{"compound": "aqueous-phase complex formation equilibrium [In(H2O)6]³⁺ + C3H6NO2⁻ ⇄ [In(C3H7NO2)(OH)(H2O)4]²⁺ + H2O", "system": "ligand, in any protonation state: β-alaninate", "method": "DLPNO-CCSD(T)/CBS//B3LYP-D4 plus ωB97M-V/SMD solvation with no outer waters", "remark": "the same calculation in ωB97M-V/SMD missed its lab check; the method's mean absolute error on like measurements is 9.5 log units", "base-10 logarithm of the binding constant K at 25 °C": 20.4}